Within PET-MAD-S 1.6 (machine-learned potential), monoclinic GaNa₄Cl₅ [C2/m] is found to have a Hill shear modulus of 13.87 GPa, a VRH-averaged elastic modulus E of 35.20 GPa, a highest zone-center phonon frequency of the computed cell of 201.0 1/cm, a Poisson's ratio (Voigt–Reuss–Hill average) of 0.269, a longitudinal wave velocity of the polycrystalline aggregate of 4.251 km/s and a shear sound speed (polycrystalline) of 2.391 km/s. Within SevenNet-0 (machine-learned potential), BaZn2AlSn [I4mm] (remark: doubtful: it relaxed to a cell whose proportions differ from the given one's by over 8%) is found to have a Hill shear modulus of 10.28 GPa, a VRH-averaged elastic modulus E of 28.32 GPa, a c11 of 52.61 GPa, a c12 of 25.59 GPa, a c13 of 32.78 GPa and a c33 of 60.63 GPa. trigonal GaIn₂Sc₃N₆ [P3m1] was studied in PET-MAD-S 1.6 (machine-learned potential), where its Hill shear modulus equals 50.93 GPa, its VRH-averaged elastic modulus E equals 136.2 GPa, its c11 equals 226.3 GPa, its c12 equals 113.7 GPa, its c13 equals 108.9 GPa and its c33 equals 158.8 GPa. Within PET-OMat-S (machine-learned potential), La2AsSe [P4/mmm] is found to have a Hill shear modulus of 35.78 GPa, a VRH-averaged elastic modulus E of 91.32 GPa, a c11 of 112.8 GPa, a c12 of 69.02 GPa, a c13 of 20.34 GPa and a c33 of 166.5 GPa. tetragonal Mg₅SrN₂Sb₂ [I4/mmm] was studied in DFT-PBEsol, where its Hill shear modulus equals 56.73 GPa, its VRH-averaged elastic modulus E equals 135.9 GPa, its highest zone-center phonon frequency of the computed cell equals 479.7 1/cm, its Poisson's ratio (Voigt–Reuss–Hill average) equals 0.198, its longitudinal wave velocity of the polycrystalline aggregate equals 5.856 km/s and its shear sound speed (polycrystalline) equals 3.593 km/s. rhombohedral ordered Rb₀.₈K₀.₂H [R3̄m] was studied in DFT (LDA), where its Hill shear modulus equals 10.99 GPa, its VRH-averaged elastic modulus E equals 26.82 GPa, its c11 equals 28.68 GPa, its c12 equals 7.67 GPa and its c13 equals 10.62 GPa. orthorhombic Mo₂Nb [Cmcm] was studied in PET-OMAD-S (machine-learned potential), where its Hill shear modulus equals 78.88 GPa, its VRH-averaged elastic modulus E equals 211.7 GPa, its Poisson's ratio (Voigt–Reuss–Hill average) equals 0.342, its longitudinal wave velocity of the polycrystalline aggregate equals 5.767 km/s, its shear sound speed (polycrystalline) equals 2.828 km/s and its θ_D from the mean sound velocity equals 375.4 K. monoclinic InTlK₂Br₄ [P2/m] was studied in DFT-PBEsol, where its Hill shear modulus equals 7.34 GPa, its VRH-averaged elastic modulus E equals 19.39 GPa, its Poisson's ratio (Voigt–Reuss–Hill average) equals 0.320, its longitudinal wave velocity of the polycrystalline aggregate equals 2.564 km/s and its shear sound speed (polycrystalline) equals 1.318 km/s. orthorhombic WZrTaSi₆ [Fmm2] was studied in PET-MAD-S 1.6 (machine-learned potential), where its Hill shear modulus equals 123.0 GPa, its VRH-averaged elastic modulus E equals 290.9 GPa, its Poisson's ratio (Voigt–Reuss–Hill average) equals 0.183, its longitudinal wave velocity of the polycrystalline aggregate equals 6.347 km/s, its shear sound speed (polycrystalline) equals 3.953 km/s and its θ_D from the mean sound velocity equals 530.1 K. Within PET-OMat-S (machine-learned potential), CaIrGa3 [I4mm] is found to have a Hill shear modulus of 15.61 GPa, a VRH-averaged elastic modulus E of 43.23 GPa, a c11 of 73.22 GPa, a c12 of 45.00 GPa, a c13 of 63.01 GPa and a c33 of 105.9 GPa. InAlPBi [Pmc21] was studied in PET-OMat-S (machine-learned potential), where its Hill shear modulus equals 18.75 GPa, its VRH-averaged elastic modulus E equals 49.54 GPa, its Poisson's ratio (Voigt–Reuss–Hill average) equals 0.321, its longitudinal wave velocity of the polycrystalline aggregate equals 3.627 km/s, its shear sound speed (polycrystalline) equals 1.861 km/s and its θ_D from the mean sound velocity equals 201.3 K. MoWO6 [P-1] was studied in hybrid DFT (HSE06), where its Hill shear modulus equals 32.59 GPa, its VRH-averaged elastic modulus E equals 79.19 GPa, its highest zone-center phonon frequency of the computed cell equals 1090 1/cm, its mixing energy relative to WO₃ and MoO₃ in the P21/c structure equals 7.837 meV per atom, its Poisson's ratio (Voigt–Reuss–Hill average) equals 0.215 and its longitudinal wave velocity of the polycrystalline aggregate equals 3.973 km/s.